{"formula": "tetragonal FrLiWO4", "sg": "#82", "case": "O_i^{0} defect, periodic cell with 28 atoms", "xc": "r²SCAN", "largest shift of a host atom [Å]": 0.088}
{"formula": "monoclinic Ca2MnSbO6", "sg": "#12", "case": "H_i^{0} defect, periodic cell with 40 atoms", "xc": "r²SCAN", "remark": "not the ground state", "largest shift of a host atom [Å]": 0.220}